A Ga atom occupying an Al lattice site (site 1 of 2) in Ti3TaAl4 (space group C2/m, #12) (1 out of 16) was studied in DFT-r2SCAN, where its a-axis length equals 9.899 angstrom, its unit cell dimension b equals 5.622 angstrom, its lattice constant c equals 4.952 angstrom, its average of the 12 shortest interatomic distances from the doping site equals 2.834 angstrom and its ΔV_atom/V_atom equals -0.235 %.